HSE06 ΔSCF on r2SCAN+rVV10 geometries gives an F atom (in F4Ta; bonded to Ta, and to Hf of the surface; F-Ta 2.00 Å, F-surface Hf 2.20 Å) of reacted TaF5 (split into F4Ta (on Hf and O) and F (on Hf)) on bare monoclinic HfO2(-111) (coverage 0.76 per nm²) (remark: its lab check passed, but had no case like this; other products may be lower) a F 1s binding energy (referenced to the vacuum level of the adsorbate-free surface, calibrated to one measured line) of 690.71 eV.